Simulation summary

HfO2 (space group Pca21), nearest-neighbor La_Hf–Ta_Hf pair, charge -3, spin 1/2, about C1 symmetry, nucleus: O with 1 Ta at 2.05 Å, 2 Hf at 2.07 Å and 1 La at 2.57 Å, 2.05 Å from the atom with the most spin; DD-PBE0 on HSE06 geometries (remark: the electron may be partly the host's own); isotropic ¹⁷O hyperfine coupling a: 0.86 MHz; axial ¹⁷O hyperfine coupling b (A∥ = a + 2b): -4.57 MHz; net spin on the atom (in its Voronoi cell): 0.049 electrons